Calculations on the C_O–Ge_Zr pair in monoclinic ZrO2 (charge +1, spin 1/2, on the O site with 4 Zr at a mean 2.21 Å, about C1 symmetry, nucleus: Zr with 7 O at 2.02 to 2.33 Å, 3.24 Å from the atom with the most spin) with hybrid DFT (HSE06) (remark: this charge is never the stable one; the isotropic part is numerically unsure by about 3 MHz; the isotropic part lacks core polarization) yield an isotropic ⁹¹Zr HFCC of -7.96 MHz.

Calculations on C on O's site next to C on O's site in HfZrO4 (Pc) (polar orthorhombic phase, Hf and Zr in alternate (001) planes, charge -1, spin 1/2, on the O site with 2 Hf and 2 Zr at a mean 2.19 Å and the O site with 2 Hf and 2 Zr at a mean 2.19 Å, about C1 symmetry, nucleus: Zr with 6 O at 2.04 to 2.76 Å and 2 C at 2.17 to 2.21 Å, 2.21 Å from the atom with the most spin) with PBEsol on HSE06 geometries (remark: hardly checked against measurements for such a metal; this charge is never the stable one; the isotropic part is numerically unsure by about 3 MHz; the isotropic part lacks core polarization) yield an isotropic ⁹¹Zr HFCC of 9.12 MHz.

Calculations on the N_O–N_O pair in zircon-type ZrSiO4 (charge +1, spin 1/2, about C1 symmetry, nucleus: Zr with 7 O at 2.10 to 2.29 Å and 1 N at 2.43 Å, 3.3 Å from the atom with the most spin) with PBEsol on HSE06 geometries (remark: a lower, rearranged state exists; the isotropic part is numerically unsure by about 3 MHz; the isotropic part lacks core polarization) yield an isotropic ⁹¹Zr HFCC of -27.3 MHz.